Simulation summary

Calculations on the AlCu (001) surface (space group Pmmn) (5.2 Å film) with GGA-PBE yield a work function of 3.77 eV.